Computed values

According to PBEsol with the coupling to phonons, Pd3Cd (I4/mmm) has a Sommerfeld coefficient γ of 18.28 mJ/(mol K²). According to PBEsol with the coupling to phonons, ZrNbB2 (Amm2) has a Sommerfeld coefficient γ of 4.41 mJ/(mol K²).